Computed values

ZnRhSi2 (P4/nmm)
functional: PET-OMAD-S (machine-learned potential)
remark: without LO-TO splitting
top optical phonon: 447 cm-1